pyrite-type magnesium ditelluride, (1 0 0) face; HSE06, as a correction to r2SCAN+rVV10; IP_HSE06: 5.51 eV; electron affinity (EA) from the HSE06 hybrid functional: 3.71 eV
BiScO4 in P2/c, (101) surface; HSE06, as a correction to r2SCAN+rVV10 (remark: about 1.5 eV less on a face of like energy); IP_HSE06: 8.07 eV; hybrid-functional (HSE06) electron affinity at the most stable facet: 5.15 eV
spinel ZnGa2O4 in Fd-3m, (100) surface; HSE06, as a correction to r2SCAN+rVV10; IP_HSE06: 7.54 eV; hybrid-functional (HSE06) electron affinity at the most stable facet: 3.13 eV
perovskite SrBiO3, (0 1 0) face; HSE06, as a correction to r2SCAN+rVV10 (remark: about 0.8 eV less on a face of like energy); IP_HSE06: 5.16 eV; hybrid-functional (HSE06) electron affinity at the most stable facet: 3.96 eV